First-principles data

compound; symmetry; case; method; result
Ba2Lu2O5; P4/mmm; S substituting for O (6-fold site), 1 in 20; HSE06 hybrid DFT; "calculated largest gap near EF 3.128 eV; calculated highest occupied to lowest unoccupied eigenvalue gap 3.128 eV"
MoZrHfO6; Cm; -; DFT (PBEsol); "R(589 nm) 20.17 %; real part of the complex refractive index at 589 nm 2.583; k (589 nm) 0.321; real part of the complex refractive index at 193 nm 2.454; k (193 nm) 1.046"
As5P; Aem2; sheet, 1 layer; DFT-LDA; cleavage energy Ecl 0.5 J/m2
Fe2AlGe; Pm-3m; -; N12; density of states N(E) averaged over approximately EF ± 0.4 eV 0.953 states/eV per atom